r2SCAN meta-GGA gives a (100)-cut slab of SrScHfPt$_2$ (about 9 Å thick, with Ir for the outermost Pt) a density of states within about 0.2 eV of the Fermi level of 0.775 states/eV per atom.

HSE06 hybrid DFT predicts that the (0001) surface of CuAl$_4$ [R$\bar{3}$m, no. 166] (11.1 Å film) has a density of states within about 0.2 eV of the Fermi level of 0.265 states/eV per atom.

r2SCAN meta-GGA gives the (010) surface of Ni$_7$Zn$_3$ [C2/m, no. 12] (3.6 Å film) a density of states within about 0.2 eV of the Fermi level of 0.891 states/eV per atom, a spin polarisation near the Fermi level of -63.47 % and a largest spin moment on one atom of 0.705 μB.

r2SCAN+SOC gives Ga$_3$NAsSb [Imm2, no. 44] a density of states within about 0.2 eV of the Fermi level of 0.175 states/eV per atom.